Computed values

[r2SCAN+rVV10] ZnSc2Te4 (space group Fd-3m): mean Bader charge (Zn) = 0.65 e, mean Bader charge (Sc) = 1.70 e, mean Bader charge (Te) = -1.01 e
[r2SCAN+rVV10] Ba2BiGeS5 (space group No. 36): mean Bader charge (Ba) = 1.50 e, mean Bader charge (Bi) = 1.33 e, mean Bader charge (Ge) = 1.05 e, mean Bader charge (S) = -1.08 e
[DFT (r2SCAN)] URh2Ge2 (space group No. 139): mean Bader charge (U) = 1.61 e, mean Bader charge (Rh) = -0.66 e, mean Bader charge (Ge) = -0.15 e
[r2SCAN+U] NdNiB5O10 (space group No. 14): mean Bader charge (Nd) = 2.32 e, mean Bader charge (Ni) = 1.40 e, mean Bader charge (B) = 2.43 e, mean Bader charge (O) = -1.59 e
[DFT (r2SCAN)] Y2Co7B3 (space group P6/mmm): mean Bader charge (Y) = 1.64 e, mean Bader charge (Co) = -0.25 e, mean Bader charge (B) = -0.50 e
[DFT (r2SCAN)] CeIrSi (space group No. 198): mean Bader charge (Ce) = 1.56 e, mean Bader charge (Ir) = -2.43 e, mean Bader charge (Si) = 0.87 e
[r2SCAN+U+rVV10] TlSnVCl6 (space group No. 149): mean Bader charge (Tl) = 0.79 e, mean Bader charge (Sn) = 1.38 e, mean Bader charge (V) = 1.77 e, mean Bader charge (Cl) = -0.66 e
[r2SCAN+U+rVV10] KCuCoCl5 (space group No. 15): mean Bader charge (K) = 0.87 e, mean Bader charge (Cu) = 1.03 e, mean Bader charge (Co) = 1.23 e, mean Bader charge (Cl) = -0.63 e